{"formula": "Zn/Ta co-doped rocksalt GaN with 8.33% Zn and 4.17% Ta on the cation sites", "case": "fully relaxed, single Ga42Zn4Ta2N48 SQS", "xc": "DFT (LDA)", "remark": "the same calculation in r2SCAN+rVV10 missed its lab check", "energy above the wurtzite phase [meV per formula unit]": 777.1}
{"formula": "zinc blende Al0.83Sc0.17N with O on 12.5% of the anion sites and compensating vacancies on 4.17% of the cation sites", "case": "stress-free, one quasi-random Al38Sc8N42O6 cell", "xc": "r2SCAN+rVV10", "remark": "not checked against measurements", "energy above the wurtzite phase [meV per formula unit]": 68.4}
{"formula": "O-doped layered hexagonal Al0.67Sc0.33N, held flat, with O on 12.5% of anion sites and 4.17% of cation sites vacant for compensation", "case": "fully relaxed, single Al30Sc16N42O6 SQS", "xc": "r2SCAN+rVV10", "remark": "not checked against measurements", "energy above the wurtzite phase [meV per formula unit]": 81.4}
{"formula": "Ca/Ta co-doped rocksalt GaN with 16.7% Ca and 8.33% Ta on the cation sites", "case": "fully relaxed, single Ga36Ca8Ta4N48 SQS", "xc": "r2SCAN+rVV10", "remark": "this method missed its lab check", "energy above the wurtzite phase [meV per formula unit]": 455.3}